Calculations on MoWTl2O8 (Immm) with LAK (remark: doubtful: it includes the strain energy of another functional's geometry) yield an enthalpy of mixing ΔH_mix from the Cmmm end members MoTlO4 and WTlO4 of 17.02 meV per atom.